InGaZnO4 (space group P2/m), (Al_Zn–O_i) defect complex, Ga and Zn ordered in rows, charge +1, C1 symmetry, atom: the defect's O, with 1 O, 1 Ga and 1 Al as neighbours by DFT-r2SCAN -> on-site force constant (stiffest axis, with all other atoms held) 32.8 eV/Å², on-site force constant (middle axis, with all other atoms held) 23.8 eV/Å², on-site force constant (softest axis, with all other atoms held) 3.59 eV/Å²
O_Ir in Ir(111) (site depth 2.2 Å), O relaxes off the site by BEEF-vdW on rescaled rev-vdW-DF2 geometries (remark: the same calculation in rev-vdW-DF2 missed its lab check on pure metals) -> substitution energy (O taken from gaseous H2O minus H2, Ir returned to solid Ir) 3.79 eV, segregation energy (from the like site 4.4 Å deep, negative if this site is favored) -0.45 eV